Task: estimate the r2SCAN result for La3Mg2Au3In (space group Amm2).
Answer: theoretical band gap 0.0 eV

Q: What does r2SCAN give for BaSnGe (space group P63/mmc)?
A: The states at the Fermi level is 0.098 per eV per atom.

Task: estimate the r2SCAN+rVV10 result for BaSr2MgCl8 (barium strontium magnesium chloride) (space group P2/m).
Answer: nearest neighbours (Mg–Cl) 2.52 Å, nearest neighbours (Sr–Cl) 2.88 Å and nearest neighbours (Ba–Cl) 3.00 Å

Task: estimate the r2SCAN+SOC result for C10H12Br6N4O (space group Fdd2).
Answer: valence spin splitting 26 meV and conduction spin splitting 0.00 meV

Q: What does r2SCAN give for BaCu2CrS4 (barium copper chromium sulfide) (space group I222)?
A: The electrons per atom (filled shells, Ba 5p) is 6.0, the band centre from the valence band top (filled shells, Ba 5p) is -13.06 eV, the electrons per atom (filled shells, Cu 3d) is 9.7, the band centre from the valence band top (filled shells, Cu 3d) is -2.25 eV, the electrons per atom (filled shells, Cr 3d) is 4.7 and the band centre from the valence band top (filled shells, Cr 3d) is -3.03 eV.

Q: What does r2SCAN give for KHg2ZnF8 (potassium mercury zinc fluoride) (space group P-1)?
A: The states at Fermi level with spin-orbit coupling is 0.27 per eV per atom.

Q: What does r2SCAN give for Co3Sn5Ge (cobalt tin germanide) (space group C2/m)?
A: The hydrostatic bulk modulus is 84.7 GPa.

Q: What does r2SCAN give for intermetallic SrCa2Pt9 (space group R-3m)?
A: The energy of formation is -0.8 eV per atom.

Task: estimate the r2SCAN result for Y3Rh2Au3 (space group P-62m).
Answer: nearest neighbours (Rh–Au) 2.84 Å and nearest neighbours (Y–Rh) 2.86 Å

Task: estimate the r2SCAN+rVV10 result for C16H18S2 (space group P-1).
Answer: bulk modulus 12 GPa

Task: estimate the r2SCAN+U result for VAsO2Cl (space group P2_1/m).
Answer: energy of formation -1.5 eV per atom

Q: What does r2SCAN give for intermetallic V2FeRh (space group P4/mmm)?
A: The mean Bader basin volume (V) is 10.2 Å³, the mean Bader basin volume (Fe) is 14.2 Å³ and the mean Bader basin volume (Rh) is 18.2 Å³.

Task: estimate the r2SCAN result for Ba4Sc3O10 (space group I4/mmm).
Answer: magnetisation 0.13 T and spin polarisation at Fermi level -100 %

Q: What does r2SCAN+rVV10 give for C8H12Br4CuN6 (space group P21/c)?
A: The mean Bader charge (Cu) is 0.87 e, the mean Bader charge (C) is 0.70 e, the mean Bader charge (N) is -1.31 e, the mean Bader charge (H) is 0.32 e and the mean Bader charge (Br) is -0.60 e.

Q: What does r2SCAN give for intermetallic Mg2Zn (space group Pnma)?
A: The states at the Fermi level per eV per atom of its element (Zn 3d) is 0.005.

Q: What does r2SCAN give for LaNi5B2 (lanthanum nickel boride) (space group Immm)?
A: The reflectance (450 nm) is 56 %, the reflectance (550 nm) is 61 %, the reflectance (633 nm) is 63 % and the reflectance (650 nm) is 63 %.